Task: estimate the PBE result for CsPbLuF6 (space group C2/m).
Answer: calculated band gap 4.65 eV

Q: What does PBE give for ZrNiGe (space group Pnma)?
A: The density is 7.80 g/cm³, the energy above competing phases is -71 meV/atom, the cohesive energy is 5.69 eV/atom and the states at Fermi level is 0.21 per eV per atom.

Q: What does r2SCAN give for K5AuAs2 (space group P63/mmc)?
A: The density is 3.29 g/cm³, the energy above competing phases is -21 meV/atom and the cohesive energy is 2.24 eV/atom.

Task: estimate the r2SCAN+rVV10 result for CsCuSe3 (space group C2/c).
Answer: formation energy -0.56 eV per atom